First-principles data

[BEEF-vdW] Sc2GeTe in P-3m1, trigonal: electronic DOS in a window of about ±0.4 eV centered on the Fermi energy = 0.679 states/eV per atom
[DFT (PBEsol)] CsIrS2 in R3m: effective mass of electrons = 0.48 m_0
[hybrid DFT (HSE06)] FeCuSe3 (iron copper selenide) in R-3, rhombohedral: net magnetic moment μ = 0.0 Bohr magnetons per atom
[TM] HfSn2S5Se in Cm, monoclinic: effective mass of electrons = 0.95 m_0
[LDA (VWN)] NpRh2Ge2 (neptunium rhodium germanide) in I4/mmm, tetragonal: net magnetic moment μ = 0.8 Bohr magnetons per atom
[DFT (r2SCAN)] Mo2RhCo intermetallic in P4/mmm, tetragonal: Debye temperature derived from elastic moduli = 498.7 K
[hybrid DFT (HSE06)] Pb2SnHgS4 (lead tin mercury sulfide) in P2/m, monoclinic: electronic DOS in a window of about ±0.2 eV centered on the Fermi energy = 0.043 states/eV per atom
[DFT (PBEsol)] PtCu in Pmmn: average volume per atom = 14 Å³ per atom
[DFT (PBEsol)] Pt4Ag3 intermetallic in R3, rhombohedral: electronic DOS in a window of about ±0.2 eV centered on the Fermi energy = 0.726 states/eV per atom
[PET-MAD-S 1.6 (machine-learned potential)] NbCo2NiSi5 (niobium cobalt nickel silicide) in P3m1, trigonal, +1.5% strain applied along the [1-100] axis: average volume per atom = 14 Å³ per atom
[DFT (PBEsol)] Ti3HfCN3 in P4/mmm, tetragonal: average volume per atom = 10 Å³ per atom
[MS-B86bl] Pt2Ni3Pb4 intermetallic in P3m1, trigonal, (0001) in-plane biaxial strain of -2.25%: electronic DOS in a window of about ±0.2 eV centered on the Fermi energy = 0.513 states/eV per atom